DFT results

Within PBE, the (11-20) surface of Sc2TaNbN4 in P-6m2 (7.7 Å film) is found to have an average nearest-neighbour interatomic distance of 2.103 Å, a slab thickness between the outermost nuclei of 6.166 Å and a minimum nearest-neighbour distance of 1.966 Å.